Calculated properties

Within DFT-HSE06, Y4Sb3S (Pmm2) (+1.5% biaxial strain in the (100) plane) is found to have a DOS within ~0.2 eV of EF of 0.261 states/eV per atom. Ti3Mo4 (I4/mmm) (at 5 GPa) was studied in vdW-DF2, where its DOS within ~0.2 eV of EF equals 1.162 states/eV per atom.